Computed values

At the transition-state theory on r2SCAN+rVV10 level, a single Fe adatom at a close-packed step of Pt(100) (remark: this method missed its lab check on barriers) shows an adatom jump rate per path on the terrace at 25 °C of 1.3e-09 s⁻¹, an adatom jump rate per path on the terrace at 100 °C of 2.8e-05 s⁻¹, an adatom jump rate per path on the terrace at 250 °C of 2.5 s⁻¹ and an adatom jump rate per path on the terrace at 400 °C of 1400 s⁻¹.